Formula; Symmetry; System; Theory; Remark; Result
Mg5S4Se; I-4m2, tetragonal; -; r2SCAN; doubtful; harmonic average of the effective mass of holes over crystal directions 1.042 m0
PbCdS2; P4/mmm, tetragonal; at the lattice parameters of PbCdSe2; PBEsol; -; electronic DOS in a window of about ±0.2 eV centered on the Fermi energy 0.139 states/eV per atom